First-principles data

Crystal & Method & Remark & Result \\
\hline
single Cu adatom on Cu(111) with a 3:1 Cu:Zn mixed surface layer & transition-state theory on PBEsol with r2SCAN+rVV10's prefactor & not checked against measurements; the added element's arrangement is assumed & hopping rate per path in the easiest direction at 25 °C 5.2e+08 s⁻¹; hopping rate per path in the easiest direction at 100 °C 2.7e+09 s⁻¹; hopping rate per path in the easiest direction at 250 °C 1.8e+10 s⁻¹; hopping rate per path in the easiest direction at 400 °C 5e+10 s⁻¹ \\
a single Cu adatom on Ru(0001) & transition-state theory on RPBE with r2SCAN+rVV10's prefactor & the same calculation in r2SCAN+rVV10 missed its lab check on barriers; only a scale, as the barrier is under 3 kT & hopping rate per path in the easiest direction at 250 °C 2.1e+11 s⁻¹; hopping rate per path in the easiest direction at 400 °C 3.5e+11 s⁻¹ \\